tetragonal Cu₂VPN₄ (I4̄) was studied in r²SCAN+rVV10, where its calculated density equals 5.41 g/cc and its crystal binding energy relative to isolated atoms equals 4.97 eV atom⁻¹. Within HSE06, hexagonal sodium lithium copper nitride NaLi₄CuN₂ (P6/mmm) is found to have a calculated smallest valence-to-conduction band separation at the same k-point of 0.74 eV, a calculated density of 2.48 g/cc and a decomposition energy (negative if stable) of 61 meV atom⁻¹. RbCu2Br3 (Cmcm) was studied in r²SCAN, where its calculated density equals 4.40 g/cc and its crystal binding energy relative to isolated atoms equals 3.00 eV atom⁻¹. Within r²SCAN, CrTh2N3 (Immm) is found to have an average volume per atom of 15 Å3/atom. LaCo2Al3 (P6/mmm) was studied in r²SCAN, where its bulk modulus equals 98 GPa. Ca2Co3O8 (R-3m) was studied in r²SCAN (remark: the magnetic order is undecided), where its net magnetic moment μ equals 0.2 μ_B/atom. tetragonal Li₂CaAu₄ intermetallic (I4/mmm) was studied in r²SCAN, where its net magnetic moment μ equals 0.0 μ_B/atom. rhombohedral magnesium tin bromide MgSn₃Br₈ (R3̄m) was studied in r²SCAN+rVV10, where its mass fraction released as Br in the first step equals 47.0 %.